Computed values

W2GeSi3 (space group P4mm) was studied in rev-vdW-DF2 (remark: doubtful: it includes the strain energy of another functional's geometry), where its formation energy equals -0.21 eV/atom.
A thin (110)-oriented layer of AgPb (about 13 Å thick, with mercury in place of the outermost silver) was studied in BLYP, where its work function equals 3.84 eV.
WSnO4 (space group Cmmm, orthorhombic) was studied in PBEsol, where its lattice constant a equals 6.802 Å, its lattice constant b equals 7.013 Å, its lattice constant c equals 3.014 Å, its density equals 8.466 g/cm³, its mean distance to the nearest neighbour equals 2.008 Å and its shortest distance between two atoms equals 1.943 Å.
Within PBE, the neutral Zn vacancy (VZn) in ordered Mg0.5Zn0.5O (space group P-4m2, tetragonal) (supercell size: 32 atoms, reference: pure elements) (remark: doubtful: it includes the strain energy of another functional's geometry) is found to have a formation energy of 5.95 eV.